Calculated properties

Formula & Space group & Case & Functional & Remark & Result \\
\hline
CuRuSrO$_{5}$ & C2/c & neutral copper vacancy (V$_\text{Cu}$), 32-atom cell, chemical potentials of the pure elements & DFT (PBEsol) & - & E$_{form}$ 1.94 eV \\
HfNb2Cr2N5 & R3m & Mo substituting for Cr (site 1 of 2), 1 in 8 & DFT (PBEsol) & - & ΔE$_{sub}$ 0.16 eV \\
BaH$_{4}$O$_{3}$ & Pmc2$_{1}$ & neutral hydrogen vacancy (V$_\text{H}$) (site 3 of 3), 32-atom host supercell & hybrid DFT (HSE06) & - & average outward relaxation of the first-neighbor shell around the defect -0.178 angstrom; max. displacement of host atoms 0.388 angstrom \\
Zn$_{4}$RhY & F$\bar{4}$3m & lanthanum-on-yttrium substitution (La$_\text{Y}$), 1 in every 4 substituted & mBEEF & doubtful: it includes the strain energy of another functional's geometry & ΔE$_{sub}$ 0.90 eV \\
Ir$_{2}$Si & Pnma & tin-on-silicon substitution (Sn$_\text{Si}$), 1 in every 8 substituted & OFR2 & doubtful: it includes the strain energy of another functional's geometry & ΔE$_{sub}$ 2.12 eV \\
Zr3Ti4As4 & Immm & neutral Zr interstitial, 33-atom cell, from the pure elements & hybrid DFT (HSE06) & doubtful: it includes the strain energy of another functional's geometry & E$_{form}$ 2.68 eV \\
Al$_{7}$InP$_{2}$As$_{6}$ & Pm & gallium-on-aluminum substitution (Ga$_\text{Al}$) (site 6 of 7), 1 in every 14 substituted & hybrid DFT (HSE06) & doubtful: it includes the strain energy of another functional's geometry & ΔE$_{sub}$ 0.35 eV \\
VTaN & P3m1 & niobium-on-tantalum substitution (Nb$_\text{Ta}$), 1 in every 9 substituted & hybrid DFT (HSE06) & - & density of states N(E) averaged over approximately E$_{F}$ ± 0.4 eV 0.378 states/eV per atom \\
Y$_{6}$P$_{5}$As(0 1 0) surface & C2/m & film thickness 6.0 Å & DFT (r2SCAN) & - & surface formation energy 1.74 J/m^2 \\
A15 AuV$_{3}$ & - & antimony-on-gold substitution (Sb$_\text{Au}$), 12.5% Sb doping & r²SCAN+D3(BJ)-ATM & - & density of states N(E) averaged over approximately E$_{F}$ ± 0.4 eV 1.235 states/eV per atom \\
BiIrO$_{4}$ & - & (001) film, approximately 7 Å thick, indexed in the ordered unit cell, with As on the outermost Bi sites & DFT (r2SCAN) & - & ionization potential (IP) 6.07 eV \\
MoHfAs(10$\bar{1}$0) surface & P$\bar{6}$2m & film thickness 6.1 Å & DFT (PBEsol) & - & workfunction 4.13 eV \\
MgGaAlS3Te & P1 & - & PET-OMat-S (machine-learned potential) & - & θ$_{D}$ from the mean sound velocity 277.3 K \\
RhW(1 0 1) surface & P4/mmm & film thickness 4.5 Å & PET-OMAD-S (machine-learned potential) & - & surface formation energy 2.43 J/m^2 \\
BaPt2As2 & I4/mmm & - & HSEsol & - & density of states N(E) averaged over approximately E$_{F}$ ± 0.4 eV 0.383 states/eV per atom \\
Hf3Si2 & P4/mbm & (101) surface, 4.8 Å film & DFT (r2SCAN) & - & density of states N(E) averaged over approximately E$_{F}$ ± 0.2 eV 0.805 states/eV per atom \\